We ran DFT (r2SCAN) on fcc Rh(111) slab with one S adsorbate atom per surface supercell (100 Å² surface cell) and found that its d(Rh–S), mean over bonds between added atoms and substrate is 2.24 Å.